We ran hybrid DFT (HSE06) on the Si–N complex (Si_{Hf}–N_{i}) in monoclinic HfO2 (energetically preferred configuration in each charge state) (remark: the supercell may bias an open shell's anisotropy; not checked against measurements) and found that its formation energy change ΔE_form at the VBM for defect charge +2 and a -1.5% hydrostatic change in cell volume is 102 meV, its formation energy change ΔE_form at the VBM for defect charge +2 and a +1.5% hydrostatic change in cell volume is -136 meV, its formation enthalpy change of the defect in charge state +2 with -2% equibiaxial strain in the (001) plane, Fermi energy at the valence-band edge is 23 meV, its formation enthalpy change of the defect in charge state +2 with +2% equibiaxial strain in the (001) plane, Fermi energy at the valence-band edge is -284 meV, its ΔE^f (q = +2, EF = Ev, σ ∥ [100], ε = -1%) is -61 meV and its ΔE^f (q = +2, EF = Ev, σ ∥ [100], ε = +1%) is 54 meV.